We ran r2SCAN-L on YbAu3 [Pmmn] (remark: doubtful) and found that its density of electronic states g(E) within roughly 0.2 eV on either side of the Fermi level is 0.336 states/eV per atom.